[r2SCAN-L] LaYAu₈Ag₄ (P4/mmm): density of states within about 0.4 eV of the Fermi level = 0.458 states/eV per atom
[DFT-HSE06] Hf₂ZrCN₂ (C2/m), substitutional hydrogen impurity at the nitrogen site, 1/10 substitution: density of states within about 0.4 eV of the Fermi level = 0.231 states/eV per atom
[DFT-r2SCAN] LaScPt₂Ge₂ (C2/m): density of states within about 0.4 eV of the Fermi level = 0.382 states/eV per atom
[DFT-HSE06] Ti₅Se₄ (I4/m), substitutional lithium impurity at the titanium site (12-fold site), dopant: Li, 6.67%: density of states within about 0.4 eV of the Fermi level = 0.454 states/eV per atom
[DFT-r2SCAN] ZrCo2Zn (P4/mmm), Cd substituting for Zn, 1 in 8: density of states within about 0.4 eV of the Fermi level = 0.306 states/eV per atom
[AM05] Y4Zn3Sn (R-3m): density of states within about 0.4 eV of the Fermi level = 0.699 states/eV per atom
[rVV10] HfTaNb₂S₈ (C2/m): density of states within about 0.4 eV of the Fermi level = 0.393 states/eV per atom
[DFT-r2SCAN] C15 NbCr₂, substitutional vanadium impurity at the chromium site, 1/16 substitution: density of states within about 0.4 eV of the Fermi level = 0.958 states/eV per atom
[optB88-vdW] Al4HfZr2C6 (R-3m), neutral Zr interstitial, 52-atom cell: density of states within about 0.4 eV of the Fermi level = 0.074 states/eV per atom
[MVS] V2MoAl (P42/mmc), W substituting for Mo, 25% W: density of states within about 0.4 eV of the Fermi level = 1.078 states/eV per atom
[DFT-HSE06] TaRhCu₄ (F4̄3m): density of states within about 0.4 eV of the Fermi level = 0.208 states/eV per atom
[r2SCAN+SOC] Ba2Nb5O9 (P4/mmm), Na substituting for Ba, 1 in 4: density of states within about 0.4 eV of the Fermi level = 0.171 states/eV per atom
[DFT-HSE06] Ti₁₀PdSb₅ (C2): density of states within about 0.4 eV of the Fermi level = 0.539 states/eV per atom
[DFT-PBEsol] Zr₂PdNiGe₄ (Pm), substitutional silicon impurity at the germanium site (next to 3 Ge, 2 Ni, 2 Pd and 2 Zr), 1/16 substitution: density of states within about 0.4 eV of the Fermi level = 0.366 states/eV per atom
[HSE12] Ti₃InN₂ (P6₃/mmc): density of states within about 0.4 eV of the Fermi level = 0.389 states/eV per atom
[DFT-HSE06] SrRhZnIn (R3m): density of states within about 0.4 eV of the Fermi level = 0.446 states/eV per atom